## zinc iron chromium selenide Zn<sub>3</sub>FeCr<sub>8</sub>Se<sub>16</sub> (R3m)
DFT (r2SCAN) results
mean Bader charge on zinc atoms: 0.84 e
mean Bader charge on iron atoms: 0.98 e
mean Bader charge on chromium atoms: 1.28 e
mean Bader charge on selenium atoms: -0.86 e

## CaFeTi(PO4)3 (R3c)
hybrid DFT (HSE06) results
largest magnitude of the magnetisation integrated over one Fe-centred atomic sphere: 4.06 Bohr magnetons

## strontium aluminum silicide Sr<sub>2</sub>Al<sub>3</sub>Si<sub>4</sub> (Cmce)
DFT (r2SCAN) results
450 nm reflectance: 59 %
550 nm reflectance: 61 %
633 nm reflectance: 61 %
650 nm reflectance: 61 %

## cesium manganese indium chloride CsMnInCl<sub>4</sub> (P2<sub>1</sub>/m)
r²SCAN+U+rVV10 shifted to the HSE06 gap results
energy at which direct absorption first reaches 1 per micrometre: 3.61 eV
calculated optical absorption onset relative to E<sub>g</sub>: 0.01 eV
energy at which direct absorption first reaches 10 per micrometre: 3.71 eV
α<sub>dir</sub>(589 nm): 0.00 per μm
η<sub>max</sub> of an ideal 0.5 μm thick solar cell (direct transitions only): 0.9 %